Compound, System, Theory, Remark, Result
"hydroxyl-terminated monoclinic-phase HfO2(-111) carrying 2.3 singly coordinated and 2.3 bridging OH groups per nm², after 0.8 OH groups per nm² were each replaced by one F", surface unit cell of 1.31 nm², r²SCAN+rVV10, -, "⟨q_Bader⟩ before modification, surface Hf sites taking up 1 added F 2.72 e; mean Bader charge of surface Hf bonded to 1 added F, after modification 2.78 e; average initial length of the Hf–O back bonds left unbroken by the modification, for surface Hf atoms that bond to 1 added F 2.113 angstrom; mean bond distance from surface Hf carrying 1 added F to its back-bonded O neighbors, intact bonds, after modification 2.185 angstrom"
"F/NH-terminated β-Si3N4(0001) (6.0 F/nm², 6.0 NH/nm²) after adsorption of 5.3 HF/nm²", surface unit cell of 1.50 nm², r²SCAN+rVV10, "a rebuilt layer, which a real surface needn't reach", "⟨q_Bader⟩ before modification, surface N sites taking up 1 added H -2.42 e; mean Bader charge of surface N bonded to 1 added H, after modification -2.04 e; average initial length of the N–Si back bonds left unbroken by the modification, for surface N atoms that bond to 1 added H 1.728 angstrom; mean bond distance from surface N carrying 1 added H to its back-bonded Si neighbors, intact bonds, after modification 1.687 angstrom"